1. Ag2Cr2TiSe6 (P-31m), (10-10) surface, 5.4 Å film: DFT-r2SCAN density of states within about 0.2 eV of the Fermi level 0.231 states/eV per atom, spin polarisation near the Fermi level 80.51 %, largest spin moment on one atom 2.030 μB